{"formula": "orthorhombic ScB3N4", "sg": "Imm2", "case": "P = 3 GPa", "xc": "rVV10", "volume [Å³/atom]": 10}